Calculated properties

fluorite calcium fluoride, O_F-Y_Ca associate, charge 0, C3v symmetry, local vibrational mode: the 2nd highest of 2, 2-fold degenerate
functional: HSE06 at r2SCAN's lattice
remark: may lie within the host's longitudinal optical band
harmonic wavenumber: 454 cm-1

bare (001) surface of monoclinic HfO2, C atom (bonded to H, 2 C and Hf; one of 5 alike) of intact adsorbed HfCp(NMe2)3, coverage 0.95 per nm²
functional: HSE06 ΔSCF on r2SCAN+rVV10 geometries
remark: its lab check passed, but had no case like this; the surface is metastable, as it has a lower form; partly dissociated, with a bond stretched by over 18%; a bond of the surface opens
core-level C 1s binding energy (from the vacuum level of the adsorbate-free surface, calibrated to one measured line): 289.68 eV

fluorinated anatase TiO2(101) (F_term = 5.2 nm⁻², F_br = 5.2 nm⁻²) after exchanging 1.7 O nm⁻² for 2 F each, reaction O(surface) + F2(g) → 2 F(surface) + 1/2 O2(g), 1.16 nm² cell
functional: rev-vdW-DF2//r2SCAN+rVV10
remark: not checked against measurements; a rebuilt layer, which a real surface needn't reach
mean reaction energy (from zero up to this coverage): -3.63 eV

monoclinic HfO2(010) between TiN(001) electrodes, O atom (bonded to 2 Hf at 2.00 to 2.09 Å and 1 Ti at 2.02 Å; 2.7 Å from the defect's centre; 2.0 Å into the monoclinic HfO2(010) from the electrode's outer plane) at an O vacancy (2.2 Å into the monoclinic HfO2(010) from the electrode's outer plane) in a stack
functional: PBEsol ΔSCF on r2SCAN geometries
remark: atoms' shifts narrowly missed their lab check; one small model of the interface; the stack has a lower, rebuilt form
core-level O 1s binding-energy shift (relative to the same atom without the defect): -0.02 eV
initial-state part of the O 1s shift (relative to the same atom without the defect): 0.07 eV
final-state (screening) part of the O 1s shift (relative to the same atom without the defect): -0.09 eV

adsorbed Al(CH3)I2 → adsorbed Al(CH3)I + adsorbed I on η2-CuAl(001) with Al/Cu termination, lattice axes labelled so that b < c < a
functional: harmonic transition-state theory on rev-vdW-DF2
remark: this method missed its lab check on barriers; the saddle has no imaginary mode on a rigid slab
log10 of the forward rate constant in s⁻¹ (200 °C): 9.1
log10 of the forward rate constant in s⁻¹ (300 °C): 9.7
log10 of the forward rate constant in s⁻¹ (400 °C): 10.2
log10 of the backward rate constant in s⁻¹ (300 °C, per site at unit coverages): 10.1
log10 of the reaction probability per collision from the gas (300 °C): 0.0

TaC (Fm-3m), free-standing 0.79 nm diameter [110] nanowire, 14 atoms per repeat, as Ta7C7
functional: r2SCAN
remark: magnetic here, unlike the bulk, perhaps spuriously; functionals differ widely on its moments; another spin state competes
density of states at the Fermi level: 0.449 states/(eV atom)

niobium trialuminide (I4/mmm, No. 139), tin impurity atoms dissolved, rich limits set by the pure elements or spontaneous vacancies, ignoring other compounds
functional: optB86b-vdW on r2SCAN geometries
remark: the same calculation in r2SCAN missed its lab check
equilibrium activation energy of diffusion by Al vacancies, from its most stable site (Nb-rich): 2.13 eV
equilibrium activation energy of diffusion by Al vacancies, from its most stable site (Al-rich): 2.69 eV

m-Hf0.5Zr0.5O2 (-111) slab in vacuum (P21/c, 6 cation layers), Hf and Zr in alternate planes, bare, doped with 1 Zn for Hf and 1 O vacancy per 44 Å² cell, dopants in the middle layers
functional: PBEsol on r2SCAN+rVV10 geometries
remark: not checked against measurements
solution energy (taking up wurtzite ZnO and giving off monoclinic HfO2): 2.101 eV per Zn
magnitude of the change on doping in the vacuum-level step: 0.46 eV

reaction Al(CH3)2Cl* → Al(CH3)2* + Cl* on Al-terminated θ-CuAl2(001) precovered with 1.1 iPr-amd per nm², 1.83 nm² cell, iPr-amd: N,N'-diisopropylacetamidinate
functional: harmonic transition-state theory on rev-vdW-DF2
remark: this method missed its lab check on clean surfaces' barriers; may be too fast, as any rise to the separated fragments isn't counted
log10 of the forward rate constant in s⁻¹ (200 °C): 10.4
log10 of the forward rate constant in s⁻¹ (300 °C): 10.8
log10 of the forward rate constant in s⁻¹ (400 °C): 11.1
log10 of the reaction probability per collision from the gas (300 °C, if the layer doesn't block it): 0.0

the reaction Al(CH3CH(CH2)CH3)F* → AlF* + CH3CH(CH2)CH3* on Al/Ru-terminated RuAl(110)
functional: optB88-vdW//rev-vdW-DF2
remark: this method puts whole depositions too far uphill
reaction energy (each species adsorbed separately): -0.29 eV

Cl-terminated Si(100)-(2×1) (one Cl per dimer atom), Al atom (in C6H18AlN3; bonded to 3 N, and to Cl of the surface) of reacted Al(NMe2)3 (turned into C6H18AlClN3 (with Cl from the slab, on Si)), coverage 0.85 per nm²
functional: r2SCAN+rVV10
remark: other products may be lower
shortest bond length Al-N: 1.79 Å
longest bond length Al-N: 2.07 Å
bond length Al-Cl (to the surface): 2.16 Å
height above the adsorbate-free surface's top heavy atom: 1.7 Å

the gas-phase reaction Hf(CF3)(OMe)3 → Hf(OMe)3 + CF3
functional: a collision-limit estimate on ωB97M-V//PBE0-D3(BJ)
remark: not checked against measurements
log10 of an upper bound on the high-pressure rate constant in s⁻¹ (200 °C): -18.0
log10 of an upper bound on the high-pressure rate constant in s⁻¹ (300 °C): -11.4
log10 of an upper bound on the high-pressure rate constant in s⁻¹ (400 °C): -6.7

HfZrO4 (Pc), Sr on Hf's site next to Ta on Hf's site, polar orthorhombic phase, Hf and Zr in alternate (001) planes, charge 0, spin 1/2, about C1 symmetry, nucleus: Ta with 7 O at 1.85 to 2.28 Å, part of the defect, 3.74 Å from the atom with the most spin
functional: HSE06
remark: transition-metal guests' couplings missed their lab check; this charge is never the stable one; the isotropic part lacks core polarization; in a test radical the isotropic part was over 25% off the all-electron value
axial ¹⁸¹Ta hyperfine coupling b (A∥ = a + 2b): 0.12 MHz

amorphous oxide of In and Zn in the atomic ratio 1:5, O atom (bonded to 1 In and 2 Zn; to 1 In and 3 Zn without the defect; 3.37 Å from the defect) at an O vacancy (charge +2; the missing O was bonded to 3 In and 1 Zn; nearest metals In at 2.3 Å, In at 2.4 Å, In at 2.7 Å, Zn at 2.8 Å and Zn at 3.2 Å)
functional: r2SCAN
remark: such values missed their lab check; a learned potential made the glass
quadrupole coupling C_Q of ¹⁷O: 3.02 MHz
field-gradient asymmetry η: 0.50

reaction of aqueous MoO(OH)3(H2O) with NH2OH to form MoO(NH2OH)(OH)3(H2O), ligand, in any protonation state: hydroxylamine
functional: ωB97M-V/SMD//B3LYP-D4 with 12 explicit outer waters
remark: not checked against measurements, and ωB97M-V/SMD's mean absolute error on binding constants is 2.5 log units
log10 of the equilibrium constant at 25 °C: 4.2
standard Gibbs energy of reaction at 25 °C: -24.1 kJ/mol

amorphous oxide of In and Zn in the atomic ratio 2:1, In atom (bonded to 6 O at 2.12 to 2.30 Å) (the lower in coupling of 2 such), defect-free, quenched sample 8
functional: r2SCAN with semicore states
remark: such values missed their lab check, which had only other elements; a learned potential made the glass
quadrupole coupling C_Q of ¹¹⁵In: 39 MHz

bare NiAl(110), ordered monolayer of the phosphonic acid C8H19O3P (R-PO(OH)2 → RPO3* + H2, R = octyl)
functional: rev-vdW-DF2
remark: not checked against measurements; a small difference, which magnifies errors; at one density or more, the molecules pull a cation off the surface, and may etch it
reaction energy per added molecule (on going from 3.46 to 4.33 per nm², negative if favourable): -0.1 eV

antimonselite (antimony selenide), As_i defect
functional: HSE06
distance from the As atom to its nearest neighbour, Se (charge +3): 2.33 Å
distance from the As atom to its nearest neighbour, Se (charge +1): 2.38 Å
distance from the As atom to its nearest neighbour, Se (charge -1): 2.32 Å
distance from the As atom to its nearest neighbour, Se (charge -3): 2.46 Å

SiH3(NMe2) adsorbed on fluorinated bixbyite In2O3(111), with 10.1 F per nm², coverage 0.56 per nm², intact
functional: ωB97M-V//r2SCAN+rVV10
remark: not checked against measurements; one of several forms of this termination
adsorption energy (negative if bound): -1.30 eV

reaction Ir(EtCp)(chd)* → Ir(chd)* + (EtCp)* on Ir(111) precovered with 5.0 O per nm², 1.61 nm² cell, chd: 1,3-cyclohexadiene
functional: harmonic transition-state theory on rev-vdW-DF2
remark: this method missed its lab check on clean surfaces' barriers; an adsorbed state may be short-lived; DFT didn't follow the whole path; may be too fast, as any rise to the separated fragments isn't counted
log10 of the forward rate constant in s⁻¹ (200 °C): 3.1
log10 of the forward rate constant in s⁻¹ (300 °C): 4.6
log10 of the forward rate constant in s⁻¹ (400 °C): 5.6

Ga7AlAs8 (F-43m), Ru on Al's site, an ordered alloy, with the pure elements as reservoirs
functional: HSE06
remark: a hybrid suits this metal reservoir poorly; not checked against measurements
formation energy with Fermi level in mid gap: 2.45 eV
most stable charge with Fermi level in mid gap: 0.00 e
formation energy with Fermi level at valence band top (charge +1): 1.78 eV
formation energy with Fermi level at valence band top (charge 0): 2.45 eV
formation energy with Fermi level at valence band top (charge -1): 3.77 eV

aluminum arsenide (F-43m, No. 216), in shear on (001) along [110], other stresses relaxed
functional: r2SCAN
volume change (at 1.4% shear strain): 0.0 %
volume change (at 3.5% shear strain): 0.0 %
volume change (at 7% shear strain): 0.0 %
volume change (at 10.5% shear strain): 0.0 %
volume change (at 14% shear strain): 0.0 %
volume change (at 17.5% shear strain): -0.1 %

reaction Rh(acac)(cod)* → Rh(acac)* + cod* on Rh(111) precovered with 5.1 H per nm², 1.57 nm² cell, acac: acetylacetonate, cod: 1,5-cyclooctadiene
functional: harmonic transition-state theory on RPBE//rev-vdW-DF2
remark: any barrier to entering the layer is left out; only an estimate, as no saddle converged; may be too fast, as any rise to the separated fragments isn't counted
log10 of the reaction probability per collision from the gas (300 °C, if the layer doesn't block it): -24.1

amorphous In-Ga-Zn-O (In:Ga:Zn = 2:3:1), O atom (bonded to 2 Ga and 1 Zn at 1.83 to 1.99 Å), defect-free, quenched sample 5
functional: r2SCAN with semicore states
remark: such values missed their lab check; a learned potential made the glass
quadrupole coupling C_Q of ¹⁷O: -3.24 MHz